We ran DFT (PBEsol) on cubic PdBaS (P213) and found that its formation energy is -1.25 eV atom⁻¹.